Computed values

Crystal & Case & Method & Remark & Result \\
\hline
partially Br-substituted Ge(110):H (one H per top Ge atom, 8.8 H nm⁻² exchanged for Br) & reaction H(surface) + 1/2 Br2(g) → Br(surface) + 1/2 H2(g), periodic surface cell, 1.36 nm² in area & RPBE//r²SCAN+rVV10 & r2SCAN+rVV10 missed its lab check on metals; a rebuilt layer, which a real surface needn't reach & average reaction energy from zero to this coverage -0.79 eV \\
Cl adsorbed on clean Pd(100), coverage 3.3 nm⁻² & reaction 1/2 Cl2(g) → Cl(surface), periodic surface cell, 1.21 nm² in area & r²SCAN+rVV10 & this method missed its lab check; its electronic state is in doubt; r2SCAN+rVV10's magnetism here may be an artefact & average reaction energy from zero to this coverage -2.40 eV; ΔE$_{r}$ averaged over the coverage interval starting at 0.8 nm⁻² and ending at this coverage -2.40 eV \\
GaN(10$\bar{1}$0) passivated by one OH on each outermost Ga and one H on each outermost N, with 4.1 HF per nm² adsorbed & reaction HF(g) → HF(surface, split or whole), periodic surface cell, 0.99 nm² in area & rev-vdW-DF2//r²SCAN+rVV10 & not checked against measurements; a rebuilt layer, which a real surface needn't reach & average reaction energy from zero to this coverage -1.11 eV; ΔE$_{r}$ averaged over the coverage interval starting at 2.0 nm⁻² and ending at this coverage -1.24 eV \\
initially bare Si(111), with adatoms and rest atoms (2×2), after adsorbing 5.2 Cl per nm² & reaction HCl(g) → Cl(surface) + 1/2 H2(g), 1.53 nm² cell & RPBE//r²SCAN+rVV10 & r2SCAN+rVV10 missed its lab check on metals; a rebuilt layer, which a real surface needn't reach & average reaction energy from zero to this coverage -1.35 eV \\